First-principles data

Zn substituting for Al near the a-Al2O3/a-In3GaZn2O8 interface, site in the amorphous Al2O3 film, 0.3 Å off interface 1, CN = 4 (O) / HSE06 (remark: one site in one model; shallow levels aren't counted) / stable charge state q at EF = EV (amorphous In3GaZn2O8): 1 e / q(EF = E_CBM), a-In3GaZn2O8: -1 e
reaction Rh(cyclo[CCHCHCHCH])* → Rh* + cyclo[CCHCHCHCH]* on Si-terminated MnP-type RhSi(011) (axes b < a < c) precovered with 15.2 Si per nm², A = 1.58 nm² / r2SCAN+rVV10//rev-vdW-DF2 (remark: this method puts whole depositions too far uphill; the surface itself rearranges; an adsorbed state may be short-lived) / energy change of the surface reaction, each species adsorbed on its own: 0.59 eV
beta-Ga2O3, Be on the Ga site adjacent to Be on the Ga site, charge -1, spin 1/2, on the Ga site with 4 O at a mean 1.84 Å and the Ga site with 4 O at a mean 1.84 Å, about Cs symmetry, nucleus: Ga with 6 O at 1.94 to 2.06 Å, 3.22 Å from the atom with the most spin / DD-PBE0 on HSE06 geometries / nuclear quadrupole coupling constant (NQCC) of gallium-69: 7.71 MHz / site spin magnetisation (Voronoi-cell integration): -0.001 electrons
AlN, Li on the Al site adjacent to Ge on the Al site, charge 0, spin 1/2, about Cs symmetry, nucleus: Al with 4 N at 1.87 to 1.91 Å, 1.89 Å from the atom with the most spin, mean of 2 alike / HSE06 (remark: the isotropic part lacks core polarization) / ²⁷Al isotropic hyperfine coupling constant: -27.0 MHz / ²⁷Al dipolar hyperfine coupling b (A∥ = a_iso + 2b): 1.00 MHz